Cu₂MgIn₂S₅ (Cm) by DFT (r2SCAN) => maximum directional lattice thermal conductivity at 300 K from the Boltzmann transport equation with r2SCAN 6.24 W m-1 K-1
AlGe₂Sb (I4̄2d) by r2SCAN+rVV10 => maximum directional lattice thermal conductivity at 300 K from the Boltzmann transport equation with r2SCAN 20.11 W m-1 K-1
BaTe3O8 (C2/c) by DFT (r2SCAN) => maximum directional lattice thermal conductivity at 300 K from the Boltzmann transport equation with r2SCAN 4.98 W m-1 K-1
CaGeF6 (R-3) by DFT (r2SCAN) => maximum directional lattice thermal conductivity at 300 K from the Boltzmann transport equation with r2SCAN 1.67 W m-1 K-1
Zn₅Te₄S (I4̄), temperature: 300 by r2SCAN+rVV10 => maximum directional lattice thermal conductivity at 300 K from the Boltzmann transport equation with r2SCAN 10.39 W m-1 K-1, κ_L (avg., isotopically pure, 300 K, r2SCAN-BTE) 10.48 W m-1 K-1, four-phonon scattering rate of heat-carrying phonons normalized to their total rate at 300 K (Boltzmann equation, r2SCAN functional) 14.6 %, κ-weighted median phonon MFP (r2SCAN, BTE, 300 K) 201.0 nm, lattice thermal conductivity along the a axis at 300 K from the Boltzmann transport equation with r2SCAN 10.39 W m-1 K-1, b-axis κ_l at T = 300 K obtained by solving the BTE with the r²SCAN functional 10.39 W m-1 K-1
Cu₂CdGeTe₃Se (Cm) by DFT (r2SCAN) => maximum directional lattice thermal conductivity at 300 K from the Boltzmann transport equation with r2SCAN 4.41 W m-1 K-1
Mg₆SiO₈ (Fm3̄m) by DFT (r2SCAN) => maximum directional lattice thermal conductivity at 300 K from the Boltzmann transport equation with r2SCAN 17.00 W m-1 K-1, lattice thermal conductivity enhancement on isotopic purification at 300 K (r2SCAN) 3.3 %
MgZnO2 (P3m1) by DFT (r2SCAN) => maximum directional lattice thermal conductivity at 300 K from the Boltzmann transport equation with r2SCAN 51.32 W m-1 K-1
lithium cyanamide (I4/mmm) by DFT (r2SCAN) => maximum directional lattice thermal conductivity at 300 K from the Boltzmann transport equation with r2SCAN 16.25 W m-1 K-1
rhombohedral aluminum fluoride, temperature: 300, grain: 20 by DFT (r2SCAN) => maximum directional lattice thermal conductivity at 300 K from the Boltzmann transport equation with r2SCAN 25.51 W m-1 K-1, κ_L (avg., isotopically pure, 300 K, r2SCAN-BTE) 20.66 W m-1 K-1, four-phonon scattering rate of heat-carrying phonons normalized to their total rate at 300 K (Boltzmann equation, r2SCAN functional) 7.0 %, κ-weighted median phonon MFP (r2SCAN, BTE, 300 K) 12.6 nm, lattice thermal conductivity along the a axis at 300 K from the Boltzmann transport equation with r2SCAN 18.24 W m-1 K-1, b-axis κ_l at T = 300 K obtained by solving the BTE with the r²SCAN functional 18.24 W m-1 K-1 [lab value: AlF3 (phase not stated): thermal conductivity 0.31 W/(m K) (cross-plane, 0.194-0.544 um film on sapphire)]
CaCdSn2As4 (I-4) by r2SCAN+rVV10 => maximum directional lattice thermal conductivity at 300 K from the Boltzmann transport equation with r2SCAN 1.25 W m-1 K-1
InAlSb₂ (I4̄2d) by DFT (r2SCAN) => maximum directional lattice thermal conductivity at 300 K from the Boltzmann transport equation with r2SCAN 15.91 W m-1 K-1
CuMg₂InS₄ (I4̄2m) by DFT (r2SCAN) => maximum directional lattice thermal conductivity at 300 K from the Boltzmann transport equation with r2SCAN 8.99 W m-1 K-1
Al2BiAs (I-42d) by r2SCAN+rVV10 => maximum directional lattice thermal conductivity at 300 K from the Boltzmann transport equation with r2SCAN 20.34 W m-1 K-1
AgCuAl₂O₄ (P6̄m2) by DFT (r2SCAN) => maximum directional lattice thermal conductivity at 300 K from the Boltzmann transport equation with r2SCAN 45.30 W m-1 K-1
olivine magnesium orthosilicate by DFT (r2SCAN) => maximum directional lattice thermal conductivity at 300 K from the Boltzmann transport equation with r2SCAN 13.91 W m-1 K-1
Zn₂Ga₂O₅ (R3m) by DFT (r2SCAN) => maximum directional lattice thermal conductivity at 300 K from the Boltzmann transport equation with r2SCAN 10.80 W m-1 K-1
Bi4Ta2O11 (P-1) by DFT (r2SCAN) => maximum directional lattice thermal conductivity at 300 K from the Boltzmann transport equation with r2SCAN 1.93 W m-1 K-1
ZnBe₃Se₄ (I4̄2m), temperature: 300 by DFT (r2SCAN) => maximum directional lattice thermal conductivity at 300 K from the Boltzmann transport equation with r2SCAN 26.07 W m-1 K-1, κ_L (avg., isotopically pure, 300 K, r2SCAN-BTE) 29.62 W m-1 K-1, four-phonon contribution to the total scattering rate of heat-carrying phonons at 300 K (r2SCAN) 5.96 %, κ-weighted median phonon MFP (r2SCAN, BTE, 300 K) 189.9 nm, lattice thermal conductivity along the a axis at 300 K from the Boltzmann transport equation with r2SCAN 26.07 W m-1 K-1, b-axis κ_l at T = 300 K obtained by solving the BTE with the r²SCAN functional 26.07 W m-1 K-1
calcium metaborate (Pbcn) by DFT (r2SCAN) => maximum directional lattice thermal conductivity at 300 K from the Boltzmann transport equation with r2SCAN 8.45 W m-1 K-1
Cu₂ZnSnTeSe₃ (P1), temperature: 300 by DFT (r2SCAN) => maximum directional lattice thermal conductivity at 300 K from the Boltzmann transport equation with r2SCAN 6.37 W m-1 K-1, κ_L (avg., isotopically pure, 300 K, r2SCAN-BTE) 6.11 W m-1 K-1, four-phonon contribution to the total scattering rate of heat-carrying phonons at 300 K (r2SCAN) 13.2 %, κ-weighted median phonon MFP (r2SCAN, BTE, 300 K) 142.2 nm, lattice thermal conductivity along the a axis at 300 K from the Boltzmann transport equation with r2SCAN 6.07 W m-1 K-1, b-axis κ_l at T = 300 K obtained by solving the BTE with the r²SCAN functional 5.94 W m-1 K-1
mercury(II) molybdate (P2/c), temperature: 300 by DFT (r2SCAN) => maximum directional lattice thermal conductivity at 300 K from the Boltzmann transport equation with r2SCAN 2.85 W m-1 K-1, κ_L (avg., isotopically pure, 300 K, r2SCAN-BTE) 1.89 W m-1 K-1, four-phonon scattering rate of heat-carrying phonons normalized to their total rate at 300 K (Boltzmann equation, r2SCAN functional) 12.7 %, κ-weighted median phonon MFP (r2SCAN, BTE, 300 K) 2.7 nm, lattice thermal conductivity along the a axis at 300 K from the Boltzmann transport equation with r2SCAN 1.83 W m-1 K-1, b-axis κ_l at T = 300 K obtained by solving the BTE with the r²SCAN functional 0.98 W m-1 K-1
CdAsP (C2) by r2SCAN+rVV10 => maximum directional lattice thermal conductivity at 300 K from the Boltzmann transport equation with r2SCAN 5.43 W m-1 K-1
calcite-type gallium borate by DFT (r2SCAN) => maximum directional lattice thermal conductivity at 300 K from the Boltzmann transport equation with r2SCAN 17.49 W m-1 K-1